Calculated properties

We ran DFT-LDA on polar orthorhombic (Pca21) HfO2 with La on 3.12% of the cation sites, Al on 3.12% of the cation sites and compensating vacancies on 1.56% of the O sites (stress-free, one quasi-random Hf30LaAlO63 cell, single domain, axis 1 the long one and 3 along the polarization as counted from fluorite) (remark: not checked against measurements) and found that its elastic constant C11 is 383 GPa, its elastic constant C22 is 366 GPa, its elastic constant C33 is 353 GPa, its elastic constant C23 is 115 GPa, its elastic constant C13 is 111 GPa and its elastic constant C12 is 149 GPa. We ran r2SCAN meta-GGA on wurtzite-type GaN with scandium substituted on 41.7% of the cation sites ((0001)-oriented film at -3% biaxial strain, single Ga28Sc20N48 special quasirandom structure, monodomain) (remark: not checked against measurements) and found that its elastic constant C11 is 296 GPa, its elastic constant C12 is 156 GPa, its elastic constant C13 is 133 GPa, its elastic constant C33 is 284 GPa and its elastic constant C44 is 58 GPa. We ran r2SCAN+rVV10 on wurtzite-type AlN with scandium substituted on 16.7% of the cation sites ((0001)-oriented film at +3% biaxial strain, single Al40Sc8N48 special quasirandom structure, monodomain) (remark: not checked against measurements) and found that its elastic constant C11 is 314 GPa, its elastic constant C12 is 117 GPa, its elastic constant C13 is 120 GPa, its elastic constant C33 is 205 GPa and its elastic constant C44 is 127 GPa. When polar orthorhombic (Pca21) HfO2 with Y on 6.25% of the cation sites, Si on 3.12% of the cation sites and compensating vacancies on 1.56% of the O sites (stress-free, one quasi-random Hf29Y2SiO63 cell, single domain, axis 1 the long one and 3 along the polarization as counted from fluorite) is calculated with r2SCAN+rVV10 (remark: not checked against measurements), the elastic constant C11 is 358 GPa, the elastic constant C22 is 384 GPa, the elastic constant C33 is 391 GPa, the elastic constant C23 is 129 GPa, the elastic constant C13 is 118 GPa and the elastic constant C12 is 140 GPa. When wurtzite AlN with Hf on 4.17% of the cation sites and C on 4.17% of the anion sites (stress-free, one quasi-random Al46Hf2C2N46 cell, single domain) is calculated with r2SCAN+rVV10 (remark: not checked against measurements), the elastic constant C11 is 392 GPa, the elastic constant C12 is 147 GPa, the elastic constant C13 is 110 GPa, the elastic constant C33 is 354 GPa and the elastic constant C44 is 122 GPa. We ran DFT-LDA on wurtzite-type GaN with boron substituted on 16.7% of the cation sites (stress-free, Ga40B8N48 SQS supercell, one configuration, monodomain) (remark: not checked against measurements) and found that its elastic constant C11 is 409 GPa, its elastic constant C12 is 147 GPa, its elastic constant C13 is 118 GPa, its elastic constant C33 is 307 GPa and its elastic constant C44 is 111 GPa. We ran r2SCAN meta-GGA on Hf0.5Zr0.5O2:Mn (Pca2₁, 6.25% cation-site substitution, 3.12% of O sites vacant for charge balance) (at zero stress, single quasirandom Hf15Zr15Mn2O62 supercell without domain walls, tensor axes: 1 long axis, 3 along P (P = 0 in fluorite)) (remark: not checked against measurements) and found that its elastic constant C11 is 339 GPa, its elastic constant C22 is 369 GPa, its elastic constant C33 is 378 GPa, its elastic constant C23 is 126 GPa, its elastic constant C13 is 106 GPa and its elastic constant C12 is 131 GPa. When ZrO2:Dy (Pca2₁, 12.5% cation-site substitution, 3.12% of O sites vacant for charge balance) (at zero stress, single quasirandom Zr28Dy4O62 supercell without domain walls, tensor axes: 1 long axis, 3 along P (P = 0 in fluorite)) is calculated with HSE06 hybrid DFT (remark: not checked against measurements; a more distorted form of the stress-free polar phase is lower), the elastic constant C11 is 325 GPa, the elastic constant C22 is 369 GPa, the elastic constant C33 is 382 GPa, the elastic constant C23 is 132 GPa, the elastic constant C13 is 106 GPa and the elastic constant C12 is 131 GPa. We ran r2SCAN meta-GGA on polar orthorhombic (Pca21) ZrO2 with La on 6.25% of the cation sites and compensating vacancies on 1.56% of the O sites ((001) film at -3% biaxial strain, one quasi-random Zr30La2O63 cell, single domain, axis 1 the long one and 3 along the polarization as counted from fluorite) (remark: not checked against measurements) and found that its elastic constant C11 is 402 GPa, its elastic constant C22 is 347 GPa, its elastic constant C33 is 382 GPa, its elastic constant C23 is 151 GPa, its elastic constant C13 is 141 GPa and its elastic constant C12 is 182 GPa. We ran DFT (PBEsol) on HfO2 (polar orthorhombic, No. 29) doped with Nb on 3.12% of cation sites and N on 1.56% of anion sites (at zero stress, single quasirandom Hf31NbO63N supercell without domain walls, tensor axes: 1 long axis, 3 along P (P = 0 in fluorite)) (remark: not checked against measurements) and found that its elastic constant C11 is 389 GPa, its elastic constant C22 is 399 GPa, its elastic constant C33 is 392 GPa, its elastic constant C23 is 132 GPa, its elastic constant C13 is 118 GPa and its elastic constant C12 is 150 GPa. We ran r2SCAN+rVV10 on wurtzite-type AlN with lanthanum substituted on 8.33% of the cation sites ((0001)-oriented film at +3% biaxial strain, single Al44La4N48 special quasirandom structure, monodomain) (remark: not checked against measurements) and found that its elastic constant C11 is 293 GPa, its elastic constant C12 is 99 GPa, its elastic constant C13 is 103 GPa, its elastic constant C33 is 267 GPa and its elastic constant C44 is 108 GPa. We ran r2SCAN meta-GGA on HfO2:Er (Pca2₁, 12.5% cation-site substitution, 3.12% of O sites vacant for charge balance) (at zero stress, single quasirandom Hf28Er4O62 supercell without domain walls, tensor axes: 1 long axis, 3 along P (P = 0 in fluorite)) (remark: not checked against measurements) and found that its elastic constant C11 is 342 GPa, its elastic constant C22 is 385 GPa, its elastic constant C33 is 391 GPa, its elastic constant C23 is 132 GPa, its elastic constant C13 is 111 GPa and its elastic constant C12 is 142 GPa.